We ran DFT (PBE) on the (100) surface of Ga3As2Sb (I-4m2) (8.2 Å film) and found that its ionization energy is 4.53 eV.
When a (001)-oriented NaCl-type AgCl surface (t_film = 21.8 Å) is calculated with PW91, the ionization energy is 5.51 eV. In the lab, AgCl (Fm-3m) shows an ionisation energy of 7.55 eV (UPS).
When the (010) surface of Sn2Ge2SeTe3 (Cm) (8.6 Å film) is calculated with RPBE, the ionization energy is 4.40 eV.
When a 2D form of ordered SnSe0.5S1.5 (P-3m1) (number of layers: 3) is calculated with DFT-LDA, the ionization energy is 6.58 eV.
We ran vdW-DF-cx on a (001)-oriented AlPO4 surface (P21) (t_film = 9.0 Å) and found that its ionization energy is 7.91 eV.
When a (100)-oriented Te8S surface (C2) (t_film = 14.7 Å) is calculated with HSE06@PBE, the ionization energy is 4.89 eV.
We ran DFT (PBEsol) on a (11-20)-oriented Li2NbBiO6 surface (R-3) (t_film = 5.2 Å) and found that its ionization energy is 6.76 eV.
We ran HSE06@PBE on a (11-20)-oriented BaTlSiH surface (P3m1) (t_film = 4.5 Å) and found that its ionization energy is 3.74 eV.
When a (010)-oriented alpha-CaH2 surface (t_film = 8.9 Å) is calculated with DFT (PBE), the ionization energy is 4.46 eV.
We ran HSE06@PBE on a (100)-oriented In2AlN3 surface (Cmc21) (t_film = 5.1 Å) and found that its ionization energy is 5.55 eV.
When a (010)-oriented Ta2O5 surface (Cmmm) (t_film = 6.6 Å) is calculated with DFT (PBEsol), the ionization energy is 5.66 eV.
When a (11-20)-oriented ordered AlP0.5As0.5 surface (R3m) (t_film = 7.9 Å) is calculated with DFT (PBE), the ionization energy is 5.54 eV.
We ran DFT (PBE) on a (110)-oriented zircon-type LuPO4 surface (I41/amd) (t_film = 4.8 Å) and found that its ionization energy is 7.45 eV.
We ran DFT (PBE) on the (110) surface of PbSnS2 (Pmc21) (11.9 Å film) and found that its ionization energy is 4.41 eV.
We ran HSE06@PBE on a (001)-oriented ordered Ge0.5Sn0.5O2 surface (P21/c) (t_film = 5.1 Å) and found that its ionization energy is 8.77 eV.
When a sheet of WMoTe4 (Cm) (1 layer) is calculated with DFT-LDA, the ionization energy is 5.09 eV.
When the (100) surface of HInO2 (Pmn21) (4.9 Å film) is calculated with PBE0@PBE, the ionization energy is 7.75 eV.
When a sheet of SbPO4 is calculated with DFT (PBEsol), the ionization energy is 6.70 eV.
We ran r2SCAN+D3(BJ) on a 2D form of Mg2H2O3 (P-3m1) (number of layers: 2) and found that its ionization energy is 3.99 eV.
When a 2D form of ordered W0.5Mo0.5S0.5Te1.5 (Cm) (1-layer) is calculated with DFT-LDA (remark: doubtful), the ionization energy is 5.36 eV.
We ran PBE+D3(BJ) on the (11-20) surface of Cd2ZnS3 (P3m1) (8.1 Å film) and found that its ionization energy is 6.04 eV.
When a sheet of GeSb2Se2Te2 (R3m) (1 layer) is calculated with r2SCAN+rVV10 (remark: doubtful), the ionization energy is 5.03 eV.
When the (100) surface of In2AlSb3 (I-4m2) (6.9 Å film) is calculated with DFT-LDA, the ionization energy is 4.76 eV.
When a 2D form of ordered GeS0.25Te0.5Se0.25 is calculated with revTPSS, the ionization energy is 4.13 eV.